Calculated properties

adsorbed SiH3Cl on NiSi(111) (mixed Ni/Si termination, Ni precoverage 7.8 nm⁻²), 1.16 nm² surface supercell by RPBE//rev-vdW-DF2 (remark: the same calculation in rev-vdW-DF2 missed its lab check on clean surfaces; an adsorbed state may be short-lived; it may split as it lands; it binds differently on the clean surface) -> adsorption energy penalty vs. the clean surface (positive = weaker binding) -0.72 eV
Ni(CH2CHCH2)Cp adsorbed on Si-terminated NiSi2(111) precovered with 7.8 Cl per nm², 1.15 nm² cell by optB88-vdW//rev-vdW-DF2 (remark: the same calculation in rev-vdW-DF2 missed its lab check on clean surfaces; it binds differently on the clean surface) -> adsorption energy penalty vs. the clean surface (positive = weaker binding) 1.00 eV
HI adsorbed on the (0001) face of ruthenium already covered with 1.9 cyclopentadienyl ligands per square nanometer, 1.59 nm² surface supercell by rev-vdW-DF2 (remark: this method missed its lab check on clean surfaces; an adsorbed state may be short-lived; the clean surface's cell may differ in width) -> adsorption energy penalty vs. the clean surface (positive = weaker binding) 0.06 eV
SiH3N(CH3)2 adsorbed on Si-terminated MnP-type RhSi(011) (axes b < a < c) precovered with 12.6 Si per nm², 1.58 nm² surface supercell by RPBE//rev-vdW-DF2 (remark: the same calculation in rev-vdW-DF2 missed its lab check on clean surfaces; an adsorbed state may be short-lived; it may split as it lands; the search may have missed a lower arrangement of the layer; it binds differently on the clean surface) -> adsorption energy penalty vs. the clean surface (positive = weaker binding) 0.95 eV